First-principles data

Task: estimate the HSEsol result for Bi₁₆SnAu₁₂La₁₁ (P-4).
Answer: formation enthalpy -0.88 eV/atom